formula & space group & theory & cell volume per atom [A^3/atom] \\
\hline
V7(PO4)6 & No. 2 & r2SCAN+U & 11.2 \\
CaPt4P6 & C2/c & r²SCAN & 17.1 \\
HfZr12Bi3 intermetallic & No. 47 & r²SCAN & 23.1 \\
KIn3S5 (potassium indium sulfide) & No. 12 & r²SCAN & 24.2 \\
Ca4PbBiF & Cmcm & r2SCAN+rVV10 & 27.4 \\
RhPd3As2 (rhodium palladium arsenide) & No. 72 & r²SCAN & 15.8 \\
Nb2Ru2BiAs (niobium ruthenium bismuth arsenide) & No. 6 & r²SCAN & 19.0 \\
Hf2Co3Si4 (hafnium cobalt silicide) & No. 64 & r²SCAN & 13.0 \\